{"formula": "CoGe₂V", "sg": "P4/nmm, no. 129", "case": "+1% biaxial strain in the (001) plane", "xc": "MS1", "electronic density of states near the Fermi level (within about 0.2 eV) [states/eV per atom]": 0.652}
{"formula": "MoS₄Zr", "sg": "C2/m, no. 12", "xc": "r²SCAN+D3(BJ)", "electronic density of states near the Fermi level (within about 0.2 eV) [states/eV per atom]": 0.629, "isotropic shear modulus μ (Hill approximation) [GPa]": 31.16, "Young's modulus (Voigt–Reuss–Hill average) [GPa]": 75.64, "Poisson's ratio νH in the Hill approximation": 0.214}
{"formula": "Au₂Sb₃", "sg": "P6₃/mmc, no. 194", "case": "on the lattice of Au2Bi3", "xc": "PET-OMat-S (machine-learned potential)", "elastic stiffness c11 [GPa]": -27.00, "elastic stiffness c12 [GPa]": 122.8, "elastic stiffness c13 [GPa]": 43.29, "elastic stiffness c33 [GPa]": 56.24, "elastic stiffness c44 [GPa]": 8.05}
{"formula": "ClO₃RbU", "sg": "P2₁/m, no. 11", "xc": "DFT-PBEsol", "remark": "without LO-TO splitting", "highest-frequency Γ mode without LO–TO splitting [cm⁻¹]": 820}
{"formula": "CNb₂Ta", "sg": "Cmmm, no. 65", "xc": "RPA@r²SCAN", "remark": "doubtful: it includes the strain energy of another functional's geometry", "ΔEf [eV atom⁻¹]": -0.32}
{"formula": "InO₇ScSi₂", "sg": "Imma, no. 74", "case": "-3% biaxial strain in the (001) plane", "xc": "DFT-r2SCAN", "distance from Si to its farthest first-shell neighbor [Å]": 1.784, "out-of-plane strain ε⊥ for the (001) orientation [%]": 1.895}
{"formula": "CS₁₄", "sg": "R3̄m, no. 166", "case": "at 3 GPa", "xc": "PET-OMat-S+D3(BJ) (machine-learned potential)", "remark": "without LO-TO splitting", "highest-frequency Γ mode without LO–TO splitting [cm⁻¹]": 1517}
{"formula": "Cu2CdS4", "sg": "I41/a", "xc": "DFT-r2SCAN", "ρ [g/cc]": 4.793, "average nearest-neighbor distance ⟨dNN⟩ [Å]": 2.290, "lattice parameter a [Å]": 6.717, "unit-cell edge length c [Å]": 11.30, "⟨dNN⟩ (S site, 2-fold coordination) [Å]": 2.227}
{"formula": "magnesium metasilicate post-perovskite", "sg": "Cmcm, no. 63", "xc": "vdW-DF", "ΔEf [eV atom⁻¹]": -2.74, "measured": "MgSiO3 (enstatite (orthorhombic), Pbca): formation enthalpy = -1545.6 kJ/mol (298.15 K)"}
{"formula": "AgLaO₈SSe", "sg": "P3m1, no. 156", "xc": "SevenNet-l3i5 (machine-learned potential)", "atomic volume [A^3/atom]": 16.5}
{"formula": "CdIn4Se7", "sg": "C2/c", "xc": "DFT-PBEsol", "theoretical VBM–CBM gap [eV]": 0.30}
{"formula": "C₁₈H₈N₄O₂", "sg": "C2/m, no. 12", "case": "at 1 GPa", "xc": "r²SCAN+D3(BJ)", "remark": "without LO-TO splitting", "highest-frequency Γ mode without LO–TO splitting [cm⁻¹]": 3194}
{"formula": "B₂La₂N₂NiRh", "sg": "P4̄m2, no. 115", "xc": "PBEsol+DMFT", "largest long-lived d-shell local moment in the paramagnetic state [Bohr magnetons]": 0.035, "max. instantaneous d moment [Bohr magnetons]": 1.224, "quasiparticle mass renormalization": 1.066}
{"formula": "BeGeNa₂O₄", "sg": "I4̄, no. 82", "case": "on the lattice of BeAg2GeO4", "xc": "DFT-r2SCAN", "bulk modulus B [GPa]": 78}
{"formula": "F₄LiNa₂", "sg": "Fd3̄m, no. 227", "xc": "SevenNet-l3i5 (machine-learned potential)", "ΔEf [eV atom⁻¹]": -2.37}
{"formula": "Bi₂Hg₃K₂Rb", "sg": "P3m1, no. 156", "xc": "DFT-PBEsol", "ΔEf [eV atom⁻¹]": -0.22}